First-principles data

Task: estimate the HSE12 result for orthorhombic Ga2PbS2Se2 in Cccm.
Answer: bulk modulus 39 GPa

Task: estimate the PET-OMAD-S (machine-learned potential) result for orthorhombic GaZn2MgSr in Imm2.
Answer: bulk modulus 46 GPa

Task: estimate the LDA result for orthorhombic Ga4S4TeSe in Imm2.
Answer: bulk modulus 32 GPa

Task: estimate the SevenNet-l3i5 (machine-learned potential) result for rhombohedral ordered Sn0.2Ge0.4Si0.4 in R3m.
Answer: bulk modulus 59 GPa

Q: What does PBEsol give for orthorhombic Ir2Cr in Fmmm (remark: doubtful: it relaxed to a cell whose proportions differ from the given one's by over 8%)?
A: The bulk modulus is 352 GPa.

Q: What does PET-OMat-S (machine-learned potential) give for RbICl2 in R-3m?
A: The bulk modulus is 9 GPa.

Task: estimate the PBEsol result for Mg2Bi2S4IBr in Cm.
Answer: bulk modulus 43 GPa

Task: estimate the PET-OMat-S (machine-learned potential) result for Ru5Ni in P4/mmm.
Answer: bulk modulus 267 GPa

Q: What does PBEsol give for rhombohedral ordered InAs0.4P0.6 in R3m?
A: The bulk modulus is 62 GPa.

Q: What does PBEsol give for Zr3N in R-3c?
A: The bulk modulus is 142 GPa.

Q: What does PET-OMAD-S (machine-learned potential) give for tetragonal AgZn2Nb in P4/mmm?
A: The bulk modulus is 130 GPa.

Q: What does MACE-MPA-0 (machine-learned potential) give for hexagonal Cu2Ag in P6_3/mmc?
A: The bulk modulus is 110 GPa.